F diffusion into the Cu(100) surface, 1.7 F/nm², surface → subsurface (2.15–4.3 Å), most stable sites | r²SCAN+rVV10 on rescaled rev-vdW-DF2 geometries (remark: not checked against measurements; has an imaginary mode, so a lower structure may lie near; a lower route may have been missed; the saddle leads to a state with a displaced host atom) | ZPE-uncorrected overall barrier: 3.36 eV
hexagonal gallium nitride, F–B defect pair (F_N–B_Ga), +1 charge state, S = 1/2, symmetry close to C1 | HSE (remark: this charge is never the stable one) | N↑ − N↓ summed over all B atoms: 0.00 electrons | N↑ − N↓ summed over all F atoms: 0.13 electrons | N↑ − N↓ summed over all Ga atoms: 0.52 electrons | N↑ − N↓ summed over all N atoms: 0.35 electrons
(101) face of alpha-cristobalite SiO2 carrying 4.9 hydroxyls per square nanometre as single silanols, Si atom (in C3H9O4Si; bonded to H and 2 O, and to O of the surface) of the adsorbed product of the step O-SiHMe(OEt)* + O3 → O-SiH(OEt)(OOOMe)* (earlier: SiHMe(OEt)2 binds at O-H and loses OEt as EtOH), at a coverage of 0.61/nm² | r²SCAN+rVV10 (remark: the product may have lower forms) | length of the Si–H bond: 1.47 Å | shortest Si–O bond: 1.63 Å | maximum Si–O bond length: 1.66 Å | interatomic distance of the Si-O bond (adsorbate to substrate): 1.61 Å | height z (z = 0 at the top heavy atom of the adsorbate-free surface): 1.2 Å
gas-phase dissociation Hf(OMe)4(NMe3)⁺ (in loosely held pieces) → Hf(OMe)3(NMe3) + OCH3⁺ (rearranged) | ωB97M-V//ωB97X-D3(BJ) (remark: not checked against measurements) | 0 K dissociation energy: 4.61 eV
Hf2Si2O5N2 in the amorphous state, reaction Si-N + H2 → Si-H + H-N of one molecule with one Si-N bond, single site selected for a low product, r(Si–N) = 1.78 Å, 3 O + 1 N on the attacked Si, 3 Si on the leaving N, angles to the bond 116°/120° | r²SCAN on r²SCAN+rVV10 geometries (remark: the same calculation in r2SCAN+rVV10 missed its lab check on reaction energies; a learned potential made the glass; the search is unsure in glasses with a metal) | reaction energy ΔE referenced to the isolated molecule and the bare glass, negative if favorable: -1.14 eV
gas-phase PtF6···Al(CH3)2Cl adduct formed prior to ligand exchange to PtClF5 and Al(CH3)2F, in the S = 1 spin state | PW6B95-D3(BJ)//ωB97X-D3(BJ) (remark: not checked against measurements; strong spin-orbit coupling is left out) | enthalpy relative to the separated reactants at 298 K: -340.8 kJ/mol
Ti3AlC(001)/monoclinic HfO2(001)/Ti3AlC(001), O atom (bonded to 1 Si at 1.67 Å and 2 Hf at 2.13 to 2.24 Å; bonded to the added Si; 4.4 Å into the monoclinic HfO2(001) from the electrode's outer plane) at Si on Hf's site (2.9 Å into the monoclinic HfO2(001) from the electrode's outer plane) in a stack | PBEsol ΔSCF on r²SCAN geometries (remark: atoms' shifts narrowly missed their lab check; one small model of the interface; the stack's own moments are left out; the oxide's binding energies are probably too high) | O 1s CEBE (zero at EF, scale calibrated to one measured line): 532.58 eV
bare WC(0001), ending in W, ordered monolayer of the phosphonic acid C12H27O3P (R-PO(OH)2 → RPO3H* + ½ H2, R = dodecyl) | BEEF-vdW on rev-vdW-DF2 geometries (remark: not checked against measurements; a small difference, which magnifies errors) | differential reaction energy per molecule from 3.42 to 3.90 molecules/nm² (negative = favorable): -3.7 eV | differential reaction energy per molecule from 3.90 to 4.55 molecules/nm² (negative = favorable): -3.6 eV
β-Si3N4(0001) with 6.0 NH2 and 6.0 NH per nm², band of the N-C stretch of CH2 bonded to C and N (mixed with the N-C stretch of CH3 bonded to N; the higher in wavenumber of 2 such; 3 modes per cell) at the reacting site after the step N-H* + Hf(NEtMe)4 → N-Hf(NEtMe)3* + HNEtMe, 1.5 nm² cell | r²SCAN+rVV10 (remark: such values missed their lab check in r2SCAN+rVV10; the product may have lower forms) | lower end of the band's harmonic frequency range: 1154 cm^-1 | harmonic wavenumber of the highest mode in the band: 1165 cm^-1 | harmonic vibrational frequency for an electric field normal to the surface: 1165 cm^-1 | harmonic IR band position for light polarized parallel to the surface: 1157 cm^-1
ordered Hf0.5Zr0.5O2 in No. 7, H–W defect pair (H_i–W_Hf), polar orthorhombic phase, Hf and Zr in alternate (001) planes, charge +1, spin 1, about C1 symmetry, nucleus: Hf with 7 O at 2.04 to 2.24 Å, 3.42 Å from the atom with the most spin | r²SCAN on HSE06 geometries (remark: hardly checked against measurements for such a metal; the isotropic part lacks core polarization) | ¹⁷⁷Hf isotropic hyperfine parameter a_iso: 9.31 MHz | dipolar ¹⁷⁷Hf hyperfine coupling constant T (A∥ = a_iso + 2T): 0.39 MHz
monoclinic gallium oxide, vanadium on the Ga site, most stable geometry for each charge state | HSE (remark: not checked against measurements) | ΔE_form at ε_vol = -1.5% (hydrostatic), q = +2, EF at VBM: 38 meV | ΔE_form at ε_vol = +1.5% (hydrostatic), q = +2, EF at VBM: -43 meV | ΔE_form (-2% biaxial strain, (001) plane, q = +2, EF at VBM): 76 meV | ΔE_form (+2% biaxial strain, (001) plane, q = +2, EF at VBM): 79 meV | change in defect formation energy at -1% strain under uniaxial stress along [100], charge state +2, Fermi level at the VBM: 17 meV | change in defect formation energy at +1% strain under uniaxial stress along [100], charge state +2, Fermi level at the VBM: -19 meV
diplatinum silicide in No. 139, tensile loading in the [100] direction, uniaxial stress state | r²SCAN | σ_true at 9.7% tensile strain: 14.2 GPa
a-HfO2 (6.7 F/nm²), Zr atom (bonded to 4 Cl, and to 2 F of the surface) of intact adsorbed ZrCl4, at a coverage of 0.84/nm² | r²SCAN+rVV10 (remark: one small patch, and a learned potential made the glass; the surface is metastable, as it has a lower form; a bond of the surface opens) | shortest Zr–Cl bond: 2.33 Å | maximum Zr–Cl bond length: 2.60 Å | min. Zr-F bond length (to surface): 2.07 Å | maximum Zr–F bond distance to the substrate: 2.12 Å | height z (z = 0 at the top heavy atom of the adsorbate-free surface): -0.2 Å
water attack facilitated by NH3(aq) on the SiN_x model cluster Si(NHSiH3)F2-NHSiH3 with rupture of the Si–N bond, 3 additional explicit water molecules, 1 M etchant, associative mechanism | ωB97M-V/C-PCM//B3LYP-D4 (remark: this method missed its lab check; the change with temperature is unreliable; ωB97M-V's Si-N barriers are far below those from measured etch rates) | lg(k/s⁻¹) per bond from Eyring theory at 80 °C and c(etchant) = 1 mol/L: 5.0
all-amorphous HfO2-on-InGa3Zn2O8 stack, Hf atom (bonded to 6 O at 2.00 to 2.25 Å; 2.6 Å from the defect's centre; 0.1 Å into the amorphous HfO2 from the interface) at an O vacancy (charge +2; 2.0 Å into the amorphous HfO2 from the interface) in a stack | HSE (remark: one small model of the interface) | ground-state IAO charge of Hf: 1.53 e
a single V adatom on monolayer MoSe2 | rev-vdW-DF2 (remark: the same calculation in r2SCAN+rVV10 missed its lab check on metal adatoms; a closer site of lower spin may have been missed) | adatom binding energy relative to the free atom (negative = bound): -2.153 eV
single Co atom adsorbed at an A-type, square-microfaceted step of Rh(111) | GGA-PBEsol | first-neighbour Rh distance at the step foot: 2.39 Å | Bader atomic charge at the step foot: 0.32 e | unsigned Hirshfeld atomic spin moment at the foot of the step: 2.06 Bohr magnetons
reaction Pt(CH3)3(Cp)* → Pt(CH3)2(Cp)* + CH3* on Si-terminated PtSi(011) (axes b < a < c) precovered with 15.8 Si per nm², 1.58 nm² surface supercell | optB88-vdW//rev-vdW-DF2 (remark: the same calculation in rev-vdW-DF2 missed its lab check on clean surfaces' barriers; the surface itself rearranges; the search may have missed a lower arrangement of the layer; it binds differently on the clean surface) | ΔETS relative to the clean surface (gas-phase reference for both): 0.63 eV
diamond cubic silicon, substitutional Ag, charge +1, spin 1, about Cs symmetry, nucleus: Si with 4 Si at 2.35 to 2.36 Å, 5.84 Å from the atom with the most spin, mean of 4 alike | DD-PBE0 on HSE06 geometries (remark: the ground state is unsure; the isotropic part lacks core polarization) | ²⁹Si isotropic hyperfine coupling constant: -3.11 MHz | anisotropic ²⁹Si hyperfine constant b (A∥ = a + 2b): -1.11 MHz
zinc blende indium phosphide in No. 216, Mg–Be defect pair (Mg_In–Be_In), charge 0, atom: Be with 4 P at 2.16 to 2.21 Å, part of the defect | r²SCAN | QTAIM atomic charge of Be in the ground state: 1.56 e
periclase (magnesium oxide), Li–B defect pair (Li_Mg–B_Mg), charge +1, spin 1/2, about Cs symmetry, nucleus: O with 5 Mg at 2.01 to 2.06 Å, 3.07 Å from the atom with the most spin, mean of 2 alike | HSE (remark: HSE06, which gave the structure, may spread the hole too far) | isotropic ¹⁷O hyperfine constant A_iso: -3.47 MHz | axial component of the ¹⁷O hyperfine tensor, (A∥ − A_iso)/2: -6.07 MHz | CQ(¹⁷O): 0.92 MHz | asymmetry of the EFG tensor: 0.84 | Voronoi atomic spin population ρ: 0.035 electrons | atomic s spin population ρs (PAW sphere): 0.001 electrons
N2 adsorbed on Ru(0001) precovered with 1.9 chd per nm², 1.59 nm² cell, chd: 1,3-cyclohexadiene | rev-vdW-DF2 | minimum adsorbate–surface N–Ru distance: 1.94 Å | nitrogen–nitrogen bond length in the adsorbate: 1.13 Å
tantalum nitride in No. 189, cleavage along the (10-10) plane, ε modification, fracture between planes spaced 1.50 Å, one half ending in Ta and N atoms, the other half ending in Ta atoms | r²SCAN | areal density of broken bonds: 19.8 per nm² | P-wave modulus perpendicular to the plane: 564 GPa
cubic strontium titanate in No. 221, Rh on the Sr site | r²SCAN | dNN(Rh–O) at q = +3: 1.94 Å | Rh displacement from the ideal lattice site, charge state +3: 0.94 Å | dNN(Rh–O) at q = +2: 1.92 Å | Rh displacement from the ideal lattice site, charge state +2: 1.04 Å | dNN(Rh–O) at q = +1: 1.93 Å | Rh displacement from the ideal lattice site, charge state +1: 1.03 Å
amorphous indium-gallium oxide (1:5 In:Ga), Ga atom (bonded to 4 O; 3.61 Å from the defect) at an O vacancy holding two H (charge +2; as one H on metal and a hydroxyl; the missing O was bonded to 1 In and 2 Ga; nearest metals Ga at 1.8 Å, Ga at 1.9 Å, In at 2.5 Å, Ga at 3.2 Å and Ga at 3.6 Å) | HSE06 on r²SCAN geometries (remark: such values missed their lab check; a learned potential made the glass) | gallium-71 quadrupolar coupling C_Q: 25.7 MHz
amorphous Nb2O5, one triplet O2 molecule, at one cell's bottleneck, in a ring of 5 Nb and 5 O atoms, centred 2.16 Å from the nearest atom of the undisturbed glass, closest contact O to O 2.47 Å | PBE0-D3(BJ) on r²SCAN+rVV10 geometries (remark: not checked against measurements; a learned potential made the glass; the search can miss sites where the gas takes an electron or reacts) | bottleneck energy of the easiest permeation path through the glass, relative to the permeant in vacuum: 1.60 eV | activation energy for diffusion, from the most stable site to the top of the easiest path through the glass: 1.58 eV
amorphous indium-gallium oxide (1:2 In:Ga), Ga atom (bonded to 5 O at 1.85 to 2.10 Å), quenched sample no. 7, free of defects | LAK on r²SCAN geometries (remark: such values missed their lab check; a learned potential made the glass) | gallium-71 quadrupolar coupling C_Q: -28.5 MHz
the reaction CH3C(C)C(C)CH3* → CH3C(C)C(C)CH2* + H* on Al/Ru-terminated RuAl(110) | harmonic transition-state theory on rev-vdW-DF2 (remark: this method missed its lab check on barriers) | lg(k_fwd/s⁻¹) at 200 °C: 3.3 | lg(k_fwd/s⁻¹) at 300 °C: 4.8 | lg(k_fwd/s⁻¹) at 400 °C: 5.9 | log10 of the site-normalized backward rate constant in s⁻¹ at unit coverages, 300 °C: 6.1
OH/H-terminated Ge(100)-(2×1) (one of each per dimer, all OH on the same side of the dimer row), surface O atom (bonded to C of the adsorbate; accepting an H bond from O; 0.6 Å above the adsorbate-free surface's top heavy atom) beside reacted CO (turned into CHO2 (with OH from the slab, on Ge)), at a coverage of 0.78/nm² | r²SCAN ΔSCF on r²SCAN+rVV10 geometries (remark: other products may be lower; less sure, as electrons probably drifted into a level that the hole pulls down) | O 1s core ionization energy (relative to the vacuum level of the surface with no adsorbate, calibrated using one experimental peak): 536.63 eV
oxidation of the Al–N bond in the AlN cluster model Al(OH)2(H2O)-NH2 by H2O2 in aqueous solution, stepwise oxidative pathway, 1 M etchant, 3 added explicit waters | ωB97M-V/SMD//B3LYP-D4 (remark: this method missed its lab check; the change with temperature is unreliable; probably too high, as this functional overestimates saddles with a long O-O bond; the metal has fewer neighbors than in many solids, so may react far more easily than its film; the metal may hold too few waters; ωB97M-V's barriers on metals are below measured ones) | Gibbs free energy barrier at 80 °C (largest rise from the reactants or any preceding minimum): 161.2 kJ/mol | lg(k/s⁻¹) per bond from Eyring theory at 80 °C and c(etchant) = 1 mol/L: -11.0
bare monoclinic ZrO2(-111), recoil ejection of Zr from the surface, kick along the outward normal to the Zr atom, which has 6 Zr-O bonds to the surface and lies 0.90 Å below the highest atom, 1.33 nm² cell at 0 K | RPBE on r²SCAN geometries (remark: not checked against measurements; the free atom's calculated spin isn't the real one's) | ΔE for removal of neutral Zr to infinity (all atoms frozen): 21.76 eV
amorphous indium-zinc oxide (2:1 In:Zn), O atom (bonded to 3 In; 3.45 Å from the defect) at an O vacancy (charge +2; the missing O was bonded to 3 In; nearest metals In at 2.4 Å, In at 2.5 Å, Zn at 2.8 Å, In at 3.2 Å and In at 3.4 Å) | r²SCAN (remark: not checked against measurements; a learned potential made the glass; without the cell's charged background, about 0.2 eV higher per unit of positive charge; with the core hole its sign may differ) | initial-state chemical shift of the O 1s binding energy from its mean in the defect-free film: -0.26 eV | initial-state oxygen 1s core-electron binding energy minus that of the same atom without the defect: 0.05 eV